Simulation summary

compound & symmetry & theory & result \\
\hline
B3N2P & R32 & rev-vdW-DF2 & C13 10.78 GPa; C33 24.98 GPa; C44 1.69 GPa; Poisson's ratio (Voigt–Reuss–Hill average) 0.217 \\
monoclinic Ba₄BrClP₂ & P2/m, No. 10 & r2SCAN & atomic volume 37 Å³/atom \\